Simulation summary

1. Ba2PH (No. 14): r2SCAN+rVV10 m*_h,b 0.49 mₑ, effective mass of holes at an angle of 6° to [10−1] 0.73 mₑ, effective mass of holes at an angle of 8° to [101] 4.9 mₑ
2. C6H24I2N4O2 (P21/c): r2SCAN+rVV10 hole effective mass along a 0.73 mₑ, m*_h,b 46 mₑ, hole effective mass along the c axis 48 mₑ
3. C12H14AgF6N6Sb (C2/c): r2SCAN+rVV10 hole effective mass along a 3.8 mₑ, m*_h,b 15 mₑ
4. CaCu2GeSe4 (I-42m): r²SCAN hole effective mass m_h* in the (001) plane 1.0 mₑ, hole effective mass along the c axis 0.65 mₑ
5. C11H17NO2 (No. 4): r2SCAN+rVV10 hole effective mass along a 2.7 mₑ, m*_h,b 9.3 mₑ, hole effective mass perpendicular to the ab plane 14 mₑ
6. RbSr2USe5 (No. 71): r2SCAN+rVV10 m*_h,b 0.39 mₑ, hole effective mass along the c axis 2.8 mₑ, hole effective mass along a 12 mₑ
7. Li4HfTiO6 (C2): r²SCAN hole eff. mass (9° from ab-plane normal) 1.2 mₑ, hole effective mass at 9° from the a axis 3.1 mₑ, m*_h,b 3.8 mₑ
8. C11H5F4NO (No. 2): r2SCAN+rVV10 hole effective mass at 6° from the a axis 4.8 mₑ, hole effective mass at 11° from the normal to the ac plane 18 mₑ, effective hole mass along a direction tilted 15° from the c axis 26 mₑ
9. Sr4CoHfO8 (Cmmm): r2SCAN+U hole effective mass along the c axis 2.0 mₑ, m*_h,b 3.1 mₑ, hole effective mass along a 12 mₑ
10. C16H15CdClN2O2S (P-1): r2SCAN+rVV10 hole effective mass at 6° from the b axis 3.2 mₑ, hole effective mass at 9° from the a axis 10 mₑ, hole eff. mass (9° from ab-plane normal) 26 mₑ
11. K2LiCuH4 (No. 70): r²SCAN hole effective mass along a 1.6 mₑ, hole effective mass along the c axis 3.2 mₑ, m*_h,b 10 mₑ
12. LaInIrO6 (No. 163): r²SCAN hole effective mass m_h* in the (001) plane 2.5 mₑ, hole effective mass along the c axis 4.0 mₑ
13. weberite-type Ag2CoGaF7: r2SCAN+U hole effective mass along a 4.9 mₑ, hole effective mass along the c axis 9.4 mₑ, m*_h,b 16 mₑ
14. KAg2ZrF8 (No. 2): r²SCAN effective mass of holes at an angle of 2° to [1−11] 14 mₑ, effective mass of holes at an angle of 26° to [011] 36 mₑ
15. BiSbTeSe2 (No. 160): r2SCAN+rVV10 hole effective mass m_h* in the (001) plane 0.36 mₑ, hole effective mass along the c axis 0.39 mₑ
16. Ca3MgBr8 (No. 166): r2SCAN+rVV10 hole effective mass m_h* in the (001) plane 2.9 mₑ, hole effective mass along the c axis 0.58 mₑ
17. LiNiAlF6 (No. 102): r2SCAN+U hole effective mass along the c axis 40 mₑ
18. Li2US4 (No. 74): r²SCAN m*_h,b 0.75 mₑ, hole effective mass along the c axis 2.2 mₑ, hole effective mass along a 7.5 mₑ
19. NH4CsI2 (I41/amd): r2SCAN+rVV10 hole effective mass m_h* in the (001) plane 2.0 mₑ, hole effective mass along the c axis 5.4 mₑ
20. Sr3Sn2MoO9 (No. 12): r2SCAN+U m*_h,b 4.3 mₑ, hole effective mass at 3° from the normal to the bc plane 9.8 mₑ, effective hole mass along a direction tilted 3° from the c axis 43 mₑ
21. CsMo2O2(PO4)(P2O7) (No. 13): r2SCAN+U hole effective mass along the c axis 11 mₑ, m*_h,b 19 mₑ
22. Ra2NH (No. 164): r2SCAN+rVV10 hole effective mass m_h* in the (001) plane 1.4 mₑ, hole effective mass along the c axis 1.6 mₑ
23. SrBrCl (No. 11): r2SCAN+rVV10 effective hole mass along a direction tilted 7° from the c axis 1.1 mₑ, m*_h,b 3.4 mₑ, hole effective mass at 7° from the normal to the bc plane 3.5 mₑ
24. Na2MnIn2O6 (No. 12): r2SCAN+U m*_h,b 2.4 mₑ, effective mass of holes at an angle of 4° to [101] 5.1 mₑ, hole effective mass along [10−1] 17 mₑ